Computed values

With DFT-r2SCAN, we obtain for KW7Si6N18 [C2/m] a density ρ of 7.79 g cm⁻³, a formation energy ΔE_cp relative to the most competing phases of 12 meV per atom, an E_coh of 6.25 eV/atom and a Fermi-level density of states of 0.13 per eV per atom.
Calculations on Cs2InAlTe4 [C2] with DFT-HSE06 yield a calculated energy gap of 2.48 eV.
Calculations on a BiNbO5(20-1) slab [Cc] with DFT-r2SCAN (remark: may be polar) yield a surface energy γ of 0.82 J/m^2.
With r²SCAN+rVV10, we obtain for CsBaMgF5 [P4/nmm] a formation energy per atom of -3.81 eV/atom.
Calculations on rhombohedral Al4C3 [R-3m] with the study of doping limits (r²SCAN, against HSE06's band edges) yield a p-type doping limit above the VBM of 0.09 eV, an n-type doping limit (E_CBM − E_F) of -0.16 eV and a max(n-type doping limit below CBM, p-type doping limit above VBM) of 0.09 eV.
With r²SCAN+rVV10, we obtain for SrGa2S4 [Fddd] a B_0 of 46 GPa.
Calculations on PtSi2 [Pa-3] with DFT-r2SCAN yield a density ρ of 8.20 g cm⁻³, a formation energy ΔE_cp relative to the most competing phases of 202 meV per atom, an E_coh of 5.26 eV/atom and a Fermi-level density of states of 0.52 per eV per atom.
With DFT-r2SCAN, we obtain for SrLaScSiO6 [R3] a cell volume per atom of 11.5 Å^3/atom.
Calculations on Ta7BS2 [I4/mmm] with r²SCAN+rVV10 yield a magnetic moment of 0.00 μB/atom.
Calculations on Rh2NiAl [Fm-3m] with DFT-r2SCAN yield a formation energy per atom of -0.57 eV/atom.
Calculations on a Ba2Sc3Sn2O2(116) slab [I4/mmm] with DFT-r2SCAN yield a surface energy γ of 0.76 J/m^2.
Calculations on TiNi8InGa6 [P4/mmm] with r²SCAN+rVV10 yield a formation energy per atom of -0.37 eV/atom.